LiYC in P-6m2, hexagonal; HSE06; density: 4.44 g/cm³; energy above competing phases: 400 meV/atom
TiNbSbO6 in Cc, monoclinic; r2SCAN; density: 5.35 g/cm³; energy above competing phases: 10 meV/atom; cohesive energy: 6.05 eV/atom
CsCl-type CaTl; r2SCAN+rVV10; density: 7.23 g/cm³; energy above competing phases: -71 meV/atom; cohesive energy: 2.82 eV/atom; states at Fermi level: 0.43 per eV per atom
spinel CdIn2O4 in Fd-3m, cubic; r2SCAN; density: 6.92 g/cm³; energy above competing phases: -17 meV/atom; cohesive energy: 4.16 eV/atom; vs observed: density 6.92 g/cm³ (spinel, powder)
K3IF2 in P-3m1, trigonal; r2SCAN; density: 3.05 g/cm³; energy above competing phases: 108 meV/atom; cohesive energy: 3.34 eV/atom
ScZrRe in I4mm, tetragonal; r2SCAN+rVV10; density: 8.78 g/cm³; cohesive energy: 6.17 eV/atom; states at Fermi level: 0.406 per eV per atom
Ti2Ni-type Hf2Rh; r2SCAN; density: 13.12 g/cm³; energy above competing phases: -6 meV/atom; cohesive energy: 6.69 eV/atom; states at Fermi level: 0.81 per eV per atom
YCd2In in P4/mmm, tetragonal; r2SCAN; density: 7.47 g/cm³; energy above competing phases: 27 meV/atom; cohesive energy: 2.56 eV/atom; states at Fermi level: 0.59 per eV per atom
TlNbO3 in P4mm, tetragonal; r2SCAN; density: 7.12 g/cm³; energy above competing phases: 38 meV/atom; cohesive energy: 5.68 eV/atom
LiPd2CuH in P4/mmm, tetragonal; r2SCAN; density: 8.30 g/cm³; energy above competing phases: 9 meV/atom; cohesive energy: 3.49 eV/atom; states at Fermi level: 0.25 per eV per atom
HgSO3F in P-1; r2SCAN+D4; density: 5.39 g/cm³; energy above competing phases: -21 meV/atom
Hg5O in R-3m, rhombohedral; r2SCAN+rVV10; density: 12.98 g/cm³; energy above competing phases: 86 meV/atom; cohesive energy: 1.16 eV/atom; states at Fermi level: 0.29 per eV per atom